a-SiO<sub>2</sub> surface with OH coverage of 4.1 nm⁻², etch step (*O)SiF3 + MeOH(g) → *OH + SiF3(OCH3)(g) (MeOH breaking the last Si-O back bond; once the site has reacted with 2 HF), initial d(Si-F) = 1.56, 1.57, 1.57 Å and d(Si-O) = 1.60 Å at the reacting Si, 1.60 Å bond broken, cell area 1.45 nm²
functional: RPBE//r²SCAN+rVV10
remark: not checked against measurements; a better way to the gas may need less; one patch of a glass that a learned potential made; one site of one small amorphous model; the surface is metastable, as it has a lower form
desorption energy of the gas-phase product: 0.10 eV